Computed values

initially bare Si0.5Ge0.5(100), with buckled dimers (p(2×2)), after adsorbing 16.3 F per nm², removal of one surface atom as GeF(g), 1.23 nm² cell by RPBE//r2SCAN+rVV10 (remark: not checked against measurements; a rebuilt layer, which a real surface needn't reach; an upper bound; one random arrangement of the alloy) => removal energy (at the easiest site found, with any ligands taken from the surface) 2.53 eV
initially bare Cu(110), after adsorbing 22.3 F per nm², removal of one surface atom as Cu(g), 0.72 nm² cell by RPBE//r2SCAN+rVV10 (remark: not checked against measurements; a rebuilt layer, which a real surface needn't reach; an upper bound) => removal energy (at the easiest site found, with any ligands taken from the surface) 3.01 eV
initially bare amorphous HfO₂ surface after substitution of 2 F for each of 7.5 O atoms per nm², removal of one surface atom as HfF4(g), in-plane supercell area: 1.20 nm2 by RPBE//r2SCAN+rVV10 (remark: not checked against measurements; a rebuilt layer, which a real surface needn't reach; an upper bound; one patch of a glass that a learned potential made; the slab may be too thin) => removal energy (at the easiest site found, with any ligands taken from the surface) 0.57 eV
β-Si₃N₄(101̄0) after exchange of 4.5 N/nm² for F at a F:N ratio of 3:1, starting from the bare surface, removal of one surface atom as SiF4(g), in-plane supercell area: 1.32 nm2 by r2SCAN+rVV10 (remark: not checked against measurements; a rebuilt layer, which a real surface needn't reach; an upper bound) => removal energy (at the easiest site found, with any ligands taken from the surface) 5.91 eV
Si(110) bearing one H per top Si atom, following adsorption of 2.4 HF per nm², removal of one surface atom as SiF2(g), in-plane supercell area: 1.25 nm2 by r2SCAN+rVV10 (remark: not checked against measurements; a rebuilt layer, which a real surface needn't reach; an upper bound) => removal energy (at the easiest site found, with any ligands taken from the surface) 2.03 eV
fluorinated α-Al₂O₃ (0001) surface, bridging F density 15.3 nm⁻², following replacement of 4.4 O nm⁻² at 2 F per O, removal of one surface atom as AlF3(g), in-plane supercell area: 1.37 nm2 by rev-vdW-DF2//r2SCAN+rVV10 (remark: not checked against measurements; a rebuilt layer, which a real surface needn't reach; an upper bound) => removal energy (at the easiest site found, with any ligands taken from the surface) 2.47 eV
InP (110) surface, bare before adsorption, with 4.1 × 10¹⁴ F atoms/cm² adsorbed, removal of one surface atom as In(g), in-plane supercell area: 1.47 nm2 by HSE06//r2SCAN+rVV10 (remark: not checked against measurements; a rebuilt layer, which a real surface needn't reach; an upper bound) => removal energy (at the easiest site found, with any ligands taken from the surface) 4.99 eV
initially bare anatase TiO2(101), after replacing 2.6 O per nm² by 2 Br each, removal of one surface atom as TiBr4(g), 1.16 nm² cell by r2SCAN+rVV10 (remark: not checked against measurements; an upper bound) => removal energy (at the easiest site found, with any ligands taken from the surface) 6.21 eV
clean Ag(100) surface after uptake of 18.1 Cl atoms/nm², removal of one surface atom as Ag(g), in-plane supercell area: 1.33 nm2 by RPBE//r2SCAN+rVV10 (remark: not checked against measurements; a rebuilt layer, which a real surface needn't reach; an upper bound) => removal energy (at the easiest site found, with any ligands taken from the surface) 2.55 eV
initially bare amorphous InGaZnO₄ surface after substitution of 2 Br for each of 6.0 O atoms per nm², removal of one surface atom as ZnBr2(g), in-plane supercell area: 1.16 nm2 by HSE06//r2SCAN+rVV10 (remark: not checked against measurements; a rebuilt layer, which a real surface needn't reach; an upper bound; one patch of a glass that a learned potential made) => removal energy (at the easiest site found, with any ligands taken from the surface) 1.93 eV
initially bare cubic TaN(100), after replacing 7.8 N per nm² by O, removal of one surface atom as NO(g), in-plane supercell area: 0.77 nm2 by r2SCAN+rVV10 (remark: not checked against measurements; a rebuilt layer, which a real surface needn't reach; an upper bound; its electronic state is in doubt; the starting surface has a lower form) => removal energy (at the easiest site found, with any ligands taken from the surface) 8.84 eV
initially bare Ru(10-10), after adsorbing 13.1 O per nm², removal of one surface atom as RuO3(g), 0.92 nm² cell by RPBE//r2SCAN+rVV10 (remark: not checked against measurements; an upper bound; r2SCAN+rVV10's magnetism here may be an artefact) => removal energy (at the easiest site found, with any ligands taken from the surface) 3.66 eV
clean Mo(110) surface after uptake of 1.2 Cl atoms/nm², removal of one surface atom as Mo(g), in-plane supercell area: 0.84 nm2 by RPBE//r2SCAN+rVV10 (remark: not checked against measurements; an upper bound) => removal energy (at the easiest site found, with any ligands taken from the surface) 6.74 eV
clean Ir(111) surface after uptake of 23.6 F atoms/nm², removal of one surface atom as IrF4(g), in-plane supercell area: 0.76 nm2 by r2SCAN+rVV10 (remark: not checked against measurements; a rebuilt layer, which a real surface needn't reach; an upper bound) => removal energy (at the easiest site found, with any ligands taken from the surface) 1.28 eV
initially bare Al(110), after adsorbing 13.3 F per nm², removal of one surface atom as AlF(g), 0.90 nm² cell by r2SCAN+rVV10 (remark: not checked against measurements; a rebuilt layer, which a real surface needn't reach; an upper bound) => removal energy (at the easiest site found, with any ligands taken from the surface) 3.05 eV
α-quartz SiO₂(0001) surface bearing 9.7 geminal silanols per nm², with 6.3 OH per nm² then replaced by Cl, removal of one surface atom as SiCl4(g), in-plane supercell area: 1.44 nm2 by RPBE//r2SCAN+rVV10 (remark: not checked against measurements; an upper bound) => removal energy (at the easiest site found, with any ligands taken from the surface) 2.52 eV
rearranged form of bare C54-TiSi2(001), after adsorbing 23.0 H per nm², removal of one surface atom as Ti(g), in-plane supercell area: 1.57 nm2 by r2SCAN+rVV10 (remark: not checked against measurements; a rebuilt layer, which a real surface needn't reach; an upper bound) => removal energy (at the easiest site found, with any ligands taken from the surface) 6.86 eV
reconstructed, initially bare β-Ga₂O₃(010) surface with 15.3 HCl/nm² adsorbed, removal of one surface atom as GaCl3(g), in-plane supercell area: 1.37 nm2 by HSE06//r2SCAN+rVV10 (remark: not checked against measurements; a rebuilt layer, which a real surface needn't reach; an upper bound) => removal energy (at the easiest site found, with any ligands taken from the surface) 0.74 eV
Ge(100) slab with O surface coverage of 6.3 atoms per square nanometre, built from the bare p(2×2) surface with buckled dimers, removal of one surface atom as Ge(g), in-plane supercell area: 1.28 nm2 by rev-vdW-DF2//r2SCAN+rVV10 (remark: not checked against measurements; a rebuilt layer, which a real surface needn't reach; an upper bound) => removal energy (at the easiest site found, with any ligands taken from the surface) 4.64 eV
initially bare Pt(111), after adsorbing 15.0 O per nm², removal of one surface atom as Pt(g), 0.80 nm² cell by RPBE//r2SCAN+rVV10 (remark: not checked against measurements; a rebuilt layer, which a real surface needn't reach; an upper bound; r2SCAN+rVV10's magnetism here may be an artefact) => removal energy (at the easiest site found, with any ligands taken from the surface) 5.31 eV
hydroxylated wurtzite ZnO(0001), with 5.6 bridging OH per nm², after replacing 5.5 OH per nm² by Br, removal of one surface atom as ZnBr2(g), 1.08 nm² cell by HSE06//r2SCAN+rVV10 (remark: not checked against measurements; an upper bound; the polar slab has an unscreened field) => removal energy (at the easiest site found, with any ligands taken from the surface) 2.78 eV
GaN(0001), with OH on three in four of the top Ga atoms and H2O on the rest, after adsorbing 1.9 HCl per nm², removal of one surface atom as NH3(g), 1.05 nm² cell by rev-vdW-DF2//r2SCAN+rVV10 (remark: not checked against measurements; a rebuilt layer, which a real surface needn't reach; an upper bound; the polar slab has an unscreened field; the starting surface has a lower form) => removal energy (at the easiest site found, with any ligands taken from the surface) 1.03 eV
hydroxylated rutile SnO2(110), with 4.7 terminal OH and 4.7 bridging OH per nm², after replacing 4.7 OH per nm² by F, removal of one surface atom as SnF4(g), in-plane supercell area: 1.29 nm2 by RPBE//r2SCAN+rVV10 (remark: not checked against measurements; an upper bound; sensitive to the slab's thickness) => removal energy (at the easiest site found, with any ligands taken from the surface) 5.19 eV
TiN (100) surface, bare before adsorption, with 16.8 × 10¹⁴ Cl atoms/cm² adsorbed, removal of one surface atom as TiCl4(g), in-plane supercell area: 0.71 nm2 by RPBE//r2SCAN+rVV10 (remark: not checked against measurements; a rebuilt layer, which a real surface needn't reach; an upper bound; the slab may be too thin) => removal energy (at the easiest site found, with any ligands taken from the surface) -1.48 eV